Computed values

With LDA on PBEsol geometries, we obtain for Co80Si20 in amorphous form (melt-quenched, begun with parallel moments) (remark: a learned potential made the glass) a mean size of an atom's magnetic moment of 0.83 μB and a largest size of an atom's magnetic moment of 1.68 μB.

With r2SCAN on PBEsol geometries, we obtain for randomly placed Co atoms on Al sites in CoAl (Pm-3m) (6.1 per 100 lattice sites, or 12% of the Al sites, begun with parallel moments) (remark: this functional tends to overestimate metals' moments) a mean absolute local magnetic moment of 0.44 μ_B and a maximum magnitude of the on-site magnetic moment of 2.18 μ_B.

Calculations on randomly placed interstitial N atoms in Co (P63/mmc) (6.2 per 100 lattice sites, begun with parallel moments) with r2SCAN on PBEsol geometries (remark: this functional tends to overestimate metals' moments) yield a mean absolute local magnetic moment of 1.63 μ_B and a maximum magnitude of the on-site magnetic moment of 1.95 μ_B.

Calculations on Fe randomly substituted for Si in FeSi2 (P4/mmm, No. 123) (6.2 per 100 lattice sites, or 9% of the Si sites, begun with parallel moments) with r2SCAN on PBEsol geometries (remark: this functional tends to overestimate metals' moments) yield a mean absolute local magnetic moment of 0.24 μ_B and a maximum magnitude of the on-site magnetic moment of 2.87 μ_B.

Calculations on Os randomly substituted for Al in Os2Al3 (I4/mmm, No. 139) (6.0 per 100 lattice sites, or 10% of the Al sites, begun with parallel moments) with r2SCAN on PBEsol geometries (remark: some moments ended antiparallel, which may not be the lowest order; this functional tends to overestimate metals' moments) yield a mean absolute local magnetic moment of 0.04 μ_B and a maximum magnitude of the on-site magnetic moment of 1.43 μ_B.

Calculations on V randomly substituted for Al in Al3V (I4/mmm, No. 139) (D022 structure, 6.2 per 100 lattice sites, or 8% of the Al sites, begun with parallel moments) with LDA on PBEsol geometries yield a mean absolute local magnetic moment of 0.00 μ_B and a maximum magnitude of the on-site magnetic moment of 0.01 μ_B.

Calculations on randomly placed Co atoms on Si sites in CoSi (P213) (12.0 per 100 lattice sites, or 24% of the Si sites, begun with parallel moments) with r2SCAN on PBEsol geometries (remark: this functional tends to overestimate metals' moments) yield a mean absolute local magnetic moment of 0.64 μ_B and a maximum magnitude of the on-site magnetic moment of 1.99 μ_B.